First-principles data

Sc(CN2)F (C2/c, monoclinic) / HSE06 / heat of formation: -1.68 eV/atom
Ba2CaTaO5(OH) (Cm) / r²SCAN / volume: 14.2 Å³/atom
GeO2 (I-42d) / HSE06 / theoretical band-gap energy: 5.78 eV [expt.: GeO2 (rutile, P42/mnm): band gap 4.68 eV]
Sc2Mo3GaSi3 (P-1) / PBEsol, quasi-harmonic to first order / orientationally averaged linear TEC α at room temperature (GGA-PBEsol): 7.1 10⁻⁶/K / PBEsol mean coefficient of linear thermal expansion (CLTE) between 300 and 1000 K: 7.9 10⁻⁶/K / PBEsol Grüneisen parameter γ at room temperature: 1.53 / thermal pressure coefficient αK_T at room temperature (PBEsol): 3.62 MPa/K
ThGeH (Cmcm) / isotropic Eliashberg theory in PBEsol / isotropic Eliashberg Tc: 1.5 K
RbSnF3 (R3c, rhombohedral) / r²SCAN / clamped-ion dielectric permittivity ε(∞): 2.47 / lowest optical phonon frequency ω_opt(Γ): 63 cm⁻¹ / ω_max(Γ) with LO–TO splitting: 481 cm⁻¹ / mean polar phonon frequency: 131 cm⁻¹
K2MgPd2 (P21/m, monoclinic) / r²SCAN / theoretical band-gap energy: 0.00 eV
CsAl2S3Br (C2, monoclinic) / r²SCAN / clamped-ion dielectric permittivity ε(∞): 3.16